[HSE06] Au₂Ag₇ (space group P-31m) (remark: doubtful): density of states within about 0.4 eV of the Fermi energy = 0.263 states/eV per atom
[r²SCAN] Ti5Mn4Fe (space group P4/mmm) (remark: doubtful): volume per atom = 13.8 Å³/atom
[HSEsol] Cu₃NiV₄O₁₄ (space group P1): net magnetization = 0.23 Bohr magnetons per atom
[r2SCAN+SOC] IrPtGe₂ (space group P2₁/m) (remark: doubtful: it includes the strain energy of another functional's geometry): ΔEf = -0.42 eV/atom
[r²SCAN] CoNi₂Al₃ (space group P4/mmm), neutral nickel vacancy (V_{Ni}) (site 1 of 3), 48-atom supercell: density of states within about 0.4 eV of the Fermi energy = 0.416 states/eV per atom, electron spin polarization in an energy window around EF = 9.13 %, max. atomic spin moment ms = 0.751 μB
[HSE06] ordered SnS₁.₅Se₀.₅, substitutional bismuth on the selenium site (Bi_{Se}) in a sheet, substitution level 1/6 (remark: doubtful): E_vac − E_VBM = 6.42 eV
[GGA-PBEsol] HfCr₂Al₅ (space group C2/m), neutral hafnium-on-aluminum antisite defect (Hf_{Al}) (next to 8 Al and 4 Hf), 32-atom supercell: density of states within about 0.4 eV of the Fermi energy = 0.676 states/eV per atom
[GGA-PBEsol] InGa₃Al₄P₈ (space group R3m), neutral gallium-on-aluminum antisite defect (Ga_{Al}) (site 1 of 4), 48-atom cell, μi = μi(pure element): formation enthalpy = 0.36 eV
[r²SCAN] Y₅Ge₃C (space group P6₃/mcm): density of states within about 0.4 eV of the Fermi energy = 0.480 states/eV per atom
[r²SCAN] double perovskite La₂NiTiO₆, (010) slab, 8.3 Å thin film: E_vac − E_VBM = 5.41 eV
[PET-MAD-S 1.6 (machine-learned potential)] InGa₂AlSb₄ (space group I-4), neutral indium vacancy (V_{In}), 32-atom cell, μi = μi(pure element): formation enthalpy = 2.55 eV
[vdW-DF-cx] Ba₆PdAu₂Ag (space group R3): density of states within about 0.4 eV of the Fermi energy = 0.585 states/eV per atom
[HSE06] Sc2In3Ga3N8 (space group Cm), neutral In-on-Ga antisite (site 2 of 3), 32-atom cell: computed width of the largest electronic gap close to EF = 2.218 eV, computed E_LUMO − E_HOMO = 2.218 eV
[optB88-vdW] TaWN₂ (space group Cmc2₁), substitutional antimony on the tantalum site (Sb_{Ta}), substitution level 1/8: density of states within about 0.4 eV of the Fermi energy = 0.364 states/eV per atom
[HSE06] La₄GeAs₂ (space group I-42d), substitutional bismuth on the germanium site (Bi_{Ge}), substitution level 1/4: density of states within about 0.4 eV of the Fermi energy = 0.696 states/eV per atom
[MACE-MPA-0+D3(BJ) (machine-learned potential)] Sr₂HfSe₄ (space group P2₁/m): volume per atom = 29.5 Å³/atom
[PET-OMat-S (machine-learned potential)] MnRu₅Al₄ (space group P4/mmm): elastic modulus C44 = 128.4 GPa, ν (Hill average) = 0.271, longitudinal wave speed cL in a polycrystal = 6.321 km s⁻¹, aggregate shear-wave velocity VS = 3.542 km s⁻¹, Debye temperature (elastic) = 493.4 K
[LDA] V₂W₂B₃C (space group Cm): density of states within about 0.4 eV of the Fermi energy = 0.473 states/eV per atom
[GGA-PBEsol] Pt3AuZn4 (space group P4/mmm), (110) surface, 8.1 Å film: surface formation energy = 1.68 J/m2
[SG4] Cr3Si-type Nb₃Si, substitutional arsenic on the silicon site (As_{Si}), substitution level 1/8: density of states within about 0.4 eV of the Fermi energy = 1.053 states/eV per atom
[r2SCAN+D3(BJ)] NaSe₂ (sodium tetraselenide) (space group I-42d), substitutional bismuth on the selenium site (Bi_{Se}) (4-fold site), substitution level 1/32: substitution energy E_sub = 1.10 eV
[r²SCAN] Pb₄SSe₂Te (space group R3m): ΔEf = -0.63 eV/atom
[GGA-PBEsol] Pb₄SnSe₄Te (space group Cm), neutral lead vacancy (V_{Pb}) (site 2 of 4), 30-atom cell, μi = μi(pure element): formation enthalpy = 1.83 eV
[r2SCAN+SOC] Ti₂TaRu₆Al₃ (space group P-3m1): density of states within about 0.4 eV of the Fermi energy = 0.660 states/eV per atom